Simulation summary

r2SCAN+U predicts that Rb₂NiO₂ in I4/mmm, #139 has a rubidium 4p occupation number per atom of 6.0, a Rb 4p-band center vs. VBM (occupied states) of -9.59 eV, a nickel 3d occupation number per atom of 8.2, a Ni 3d-band center vs. VBM (occupied states) of -2.44 eV, an oxygen 2p occupation number per atom of 5.2 and an O 2p-band center vs. VBM (occupied states) of -1.36 eV. r2SCAN+rVV10 predicts that CuC₃₂N₈Cl₁₆ in C2/m, #12 has a chlorine 3p occupation number per atom of 5.0 and a Cl 3p-band center vs. VBM (occupied states) of -3.91 eV. DFT (r2SCAN) gives YMo₂Si₂C in P4/mmm, #123 a carbon 2p occupation number per atom of 3.1 and a centre of gravity of the occupied C 2p states with respect to the Fermi energy of -4.45 eV. DFT (r2SCAN) predicts that CaPdTeO₆ in P3̄1c, #163 has a palladium 4d occupation number per atom of 7.8, a Pd 4d-band center vs. VBM (occupied states) of -3.50 eV, a tellurium 5s occupation number per atom of 0.7, a Te 5s-band center vs. VBM (occupied states) of -9.42 eV, a tellurium 5p occupation number per atom of 1.2 and a Te 5p-band center vs. VBM (occupied states) of -5.42 eV. DFT (r2SCAN) predicts that MgCoNiAl in F4̄3m, #216 has a cobalt 3d occupation number per atom of 8.1, a centre of gravity of the occupied Co 3d states with respect to the Fermi energy of -1.70 eV, a nickel 3d occupation number per atom of 9.0, a centre of gravity of the occupied Ni 3d states with respect to the Fermi energy of -1.92 eV, an aluminum 3p occupation number per atom of 2.9 and a centre of gravity of the occupied Al 3p states with respect to the Fermi energy of -3.31 eV. DFT (r2SCAN) gives Mn₂IrSi in I4̄m2, #119 a manganese 3d occupation number per atom of 5.7, a centre of gravity of the occupied Mn 3d states with respect to the Fermi energy of -3.23 eV, an iridium 5d occupation number per atom of 8.2, a centre of gravity of the occupied Ir 5d states with respect to the Fermi energy of -3.81 eV, a silicon 3p occupation number per atom of 3.2 and a centre of gravity of the occupied Si 3p states with respect to the Fermi energy of -4.95 eV. DFT (r2SCAN) gives La₄Ge₅Si₂ in P2/m, #10 a lanthanum 5d occupation number per atom of 2.2, a centre of gravity of the occupied La 5d states with respect to the Fermi energy of -2.44 eV, a lanthanum 4f occupation number per atom of 0.2, a centre of gravity of the occupied La 4f states with respect to the Fermi energy of -1.63 eV, a germanium 4s occupation number per atom of 1.4 and a centre of gravity of the occupied Ge 4s states with respect to the Fermi energy of -8.37 eV. DFT (r2SCAN) predicts that B2 YIr in Pm3̄m, #221 has an yttrium 4d occupation number per atom of 2.1, a centre of gravity of the occupied Y 4d states with respect to the Fermi energy of -2.95 eV, an iridium 5d occupation number per atom of 8.1 and a centre of gravity of the occupied Ir 5d states with respect to the Fermi energy of -2.63 eV.